MgCdZn2O4 (magnesium cadmium zinc oxide) (space group Pmm2, #25) by r²SCAN (remark: doubtful) → hole mass (harmonic mean over directions) 0.744 m_e
ZrSe2O6 (space group P-3m1, #164), biaxial ε∥ = -1.5%, (0001) plane by rev-vdW-DF2 → hole mass (harmonic mean over directions) 1.884 m_e, energy relative to the unstrained cell 4.077 meV/atom, mean in-plane stress, positive in tension -2.608 GPa
Cs4KCuO2S (space group P4/mmm, #123) by GGA-PBEsol (remark: doubtful) → hole mass (harmonic mean over directions) 1.955 m_e
C6HI2N3O6 (space group C2) by rVV10 (remark: doubtful) → hole mass (harmonic mean over directions) 4.500 m_e
Sc6WO12 (scandium tungsten oxide) (space group R-3, #148), at a pressure of 3 GPa by r²SCAN → hole mass (harmonic mean over directions) 1.172 m_e
Hg2Be3Se3Te2 (space group Cm, #8), -1% uniaxial strain parallel to [010] by r²SCAN → hole mass (harmonic mean over directions) 0.387 m_e, energy relative to the unstrained cell 0.563 meV/atom, uniaxial stress, positive in tension -0.747 GPa
HgAl4As4S (space group R3m, #160) by r²SCAN → hole mass (harmonic mean over directions) 0.267 m_e
ZnAl2Se2S2 (space group P-4, #81) by GGA-PBEsol (remark: doubtful) → hole mass (harmonic mean over directions) 0.498 m_e